Li13In3 (Fd-3m)
functional: DFT-r2SCAN
states at the Fermi level: 0.15 per eV per atom

orthorhombic yttrium platinum antimonide Y2Pt8Sb (Amm2, orthorhombic)
functional: DFT-r2SCAN
states at the Fermi level: 0.42 per eV per atom

monoclinic rubidium iron chromium sulfide RbFeCrS3 (P2_1/m, monoclinic)
functional: DFT-r2SCAN
states at the Fermi level: 0.13 per eV per atom

tetragonal mercury protactinium bromide Hg2PaBr5 (I4/mmm, tetragonal)
functional: r²SCAN+rVV10
states at the Fermi level: 0.62 per eV per atom

LaNiAs (P-6m2)
functional: DFT-r2SCAN
states at the Fermi level: 0.32 per eV per atom

trigonal palladium gold antimonide PdAu2Sb6 (P-31m, trigonal)
functional: r²SCAN+rVV10
states at the Fermi level: 0.37 per eV per atom

trigonal copper manganese oxide CuMn2O6 (P-31m, trigonal)
functional: r²SCAN+U+rVV10
states at the Fermi level: 0.21 per eV per atom

monoclinic BNb4Se5 (C2/m, monoclinic)
functional: DFT-r2SCAN
states at the Fermi level: 0.21 per eV per atom

orthorhombic Ca-Cu-Ga compound Ca3CuGa2 (Pnma, orthorhombic)
functional: DFT-r2SCAN
states at the Fermi level: 0.60 per eV per atom

trigonal barium copper platinum oxide Ba2CuPtO6 (P-3m1, trigonal)
functional: r²SCAN+U
states at the Fermi level: 0.44 per eV per atom

hexagonal AsN2Ti3 (P6_3/mmc, hexagonal)
functional: DFT-r2SCAN
states at the Fermi level: 0.59 per eV per atom

tetragonal Ba-Ca-Au compound BaCa4Au4 (P4_2/n, tetragonal)
functional: DFT-r2SCAN
states at the Fermi level: 0.73 per eV per atom

orthorhombic lanthanum yttrium cobalt germanide LaYCo2Ge4 (Amm2, orthorhombic)
functional: DFT-r2SCAN
states at the Fermi level: 0.42 per eV per atom

monoclinic scandium tantalum carbide ScTa5C5 (C2/m, monoclinic)
functional: DFT-r2SCAN
states at the Fermi level: 0.27 per eV per atom

orthorhombic V-Mn-Ir compound VMn3Ir4 (Pmmm, orthorhombic)
functional: DFT-r2SCAN
states at the Fermi level: 0.52 per eV per atom

tetragonal niobium arsenide NbAs (I4_1md, tetragonal)
functional: DFT-r2SCAN
states at the Fermi level: 0.062 per eV per atom

tetragonal Mg-In-Ga compound Mg2InGa2 (P4/mbm, tetragonal)
functional: DFT-r2SCAN
states at the Fermi level: 0.34 per eV per atom

monoclinic manganese vanadium selenide MnVSe4 (C2/m, monoclinic)
functional: r²SCAN+rVV10
states at the Fermi level: 0.31 per eV per atom

trigonal ordered Sr0.5Ca0.5Si2 (P-3m1, trigonal)
functional: DFT-r2SCAN
states at the Fermi level: 0.17 per eV per atom

Cr2Ni3Pt3 (Pmmm)
functional: DFT-r2SCAN
states at the Fermi level: 1.13 per eV per atom

orthorhombic Ba-Sr-Pd compound Ba4SrPd2 (Ima2, orthorhombic)
functional: DFT-r2SCAN
states at the Fermi level: 0.67 per eV per atom

tetragonal Sc-Pt-Cu compound Sc5PtCu4 (P4/mmm, tetragonal)
functional: DFT-r2SCAN
states at the Fermi level: 0.60 per eV per atom

Yb2CdO2(SO4) (P-1)
functional: DFT-r2SCAN
states at the Fermi level: 0.88 per eV per atom

CaNiRuAs2 (I-4m2)
functional: DFT-r2SCAN
states at the Fermi level: 0.58 per eV per atom

Sn3Te2S (C2/c)
functional: r²SCAN+rVV10
states at the Fermi level: 0.002 per eV per atom

Zr4Fe4Si7 (I4/mmm)
functional: DFT-r2SCAN
states at the Fermi level: 0.38 per eV per atom

orthorhombic Zr-Zn-Al compound Zr6Zn5Al (Immm, orthorhombic)
functional: DFT-r2SCAN
states at the Fermi level: 0.54 per eV per atom

cubic Mg-Nb-Fe compound MgNbFe4 (F-43m, cubic)
functional: DFT-r2SCAN
states at the Fermi level: 0.33 per eV per atom

tetragonal Y-Mg-Rh compound YMg4Rh2 (P4_2/mnm, tetragonal)
functional: DFT-r2SCAN
states at the Fermi level: 0.52 per eV per atom

monoclinic Ba2Co2NP2 (C2/m, monoclinic)
functional: DFT-r2SCAN
states at the Fermi level: 0.20 per eV per atom

tetragonal lanthanum nickel aluminum germanide La2NiAl7Ge4 (P-42_1m, tetragonal)
functional: DFT-r2SCAN
states at the Fermi level: 0.23 per eV per atom

monoclinic La-Zn-Al compound La6ZnAl3 (P2_1/m, monoclinic)
functional: DFT-r2SCAN
states at the Fermi level: 0.79 per eV per atom